DFT results

## Sn₄Cu₃MgCa₂ (C222), Ni substitutional on Cu (8-fold site), 1 in 9
rMS-RPBEl results
remark: doubtful: it includes the strain energy of another functional's geometry
substitution energy: 0.05 eV

## Bi3AsS6 (Cmc21), Te substituting for S (next to 1 As and 3 Bi), 1 in 24
DFT (PBEsol) results
substitution energy: 0.54 eV

## LaAg8Cu4 (C2/m), Au substituting for Ag (14-fold site), 1 in 16
DFT (PBEsol) results
substitution energy: -0.38 eV

## K2ZnGe2O6 (C2221), In substituting for Zn, 1 in 4
DFT (r2SCAN) results
substitution energy: 1.70 eV

## TiFe₄Si₃ (P4/mmm), P substitutional on Si (site 1 of 3), 1 in 12
r²SCAN+rVV10 results
substitution energy: 1.14 eV

## tribarium silicate (I4/mcm), Re substitutional on Si, 1 in 4
DFT (r2SCAN) results
remark: doubtful
substitution energy: 6.80 eV

## bismuth niobate (C2/c), W substitutional on Nb, 1 in 4
r²SCAN+D3(BJ)-ATM results
substitution energy: 2.93 eV

## Ni3C (P6322), Cu substituting for Ni, 1 in 18
DFT (PBEsol) results
substitution energy: 0.54 eV

## AuPt₅ (P4/mmm), Ni substitutional on Pt (site 3 of 3), 1 in 20
hybrid DFT (HSE06) results
remark: doubtful
substitution energy: -1.53 eV

## ThFr₂At₆ (Fm3̄m), I substitutional on At, 1 in 24
r²SCAN+rVV10 results
remark: doubtful: it includes the strain energy of another functional's geometry
substitution energy: -0.39 eV

## CoLa₂Ba (R3m), Ru substitutional on Co, 1 in 7
hybrid DFT (HSE06) results
substitution energy: -1.28 eV

## Pd3AuBi6Sb2 (R-3), Zn substituting for Au, 1 in 4
AM05 results
remark: doubtful: it includes the strain energy of another functional's geometry
substitution energy: 0.54 eV

## Ba2MgAu6Al (R-3m), Sr substituting for Ba, 1 in 6
DFT (r2SCAN) results
remark: doubtful: it includes the strain energy of another functional's geometry
substitution energy: 0.30 eV

## CrRbC₂O₆ (R3̄), Ge substitutional on C, 1 in 8
DFT (PBEsol) results
remark: doubtful: two programs disagree under PBEsol
substitution energy: 0.92 eV

## CdHg3ZnSe5 (Imm2), As substituting for Se (site 4 of 5), 1 in 15
WC results
remark: doubtful: it includes the strain energy of another functional's geometry
substitution energy: 1.71 eV

## Sn₂Be₂P₃As (C2), Ga substitutional on Sn, 1 in 8
DFT (PBEsol) results
substitution energy: -0.03 eV

## Mo₂Ti₄Si₅ (C2/c), C substitutional on Si (next to 4 Mo, 2 Si and 4 Ti), 1 in 20
DFT (r2SCAN) results
substitution energy: 3.39 eV

## Ga₆N₂P₃As (P3m1), Si substitutional on As, 1 in 4
PET-OMat-S (machine-learned potential) results
substitution energy: 0.99 eV

## Ti2VSi2 (P4/mbm), Ge substituting for Si, 1 in 12
MS-B86bl results
remark: doubtful: it includes the strain energy of another functional's geometry
substitution energy: 0.18 eV

## Zr4PtCu (P4/mmm), Al substituting for Pt, 1 in 4
r²SCAN+rVV10 results
substitution energy: 1.83 eV

## ZrY₄Si₃ (P3̄1m), vanadium substitutional on Zr, 1 in 4
SevenNet-0 (machine-learned potential) results
substitution energy: 1.47 eV

## SrRuGe3 (I4mm), Cu substituting for Ru, 1 in 5
DFT (r2SCAN) results
substitution energy: 0.26 eV

## Ga₂Zn₂Au₂Ca (R3̄m), Ag substitutional on Zn, 1 in 8
DFT (r2SCAN) results
substitution energy: 0.23 eV

## calcium orthovanadate (C2/m), Nb substitutional on vanadium, 1 in 8
hybrid DFT (HSE06) results
substitution energy: -0.19 eV